When C3H9Cl3MnN2O2 (space group Pca2_1, No. 29) is calculated with r2SCAN+U+rVV10, the magnetic moment per atom is 0.00 Bohr magnetons per atom.